Computed values

crystal & space group & system & functional & near-Fermi-level density of states (DOS, window half-width ≈ 0.4 eV) [states/eV per atom] \\
\hline
CaAuZn2Ge & I4mm & neutral Ge-on-Au antisite, 25-atom cell & r2SCAN meta-GGA & 0.289 \\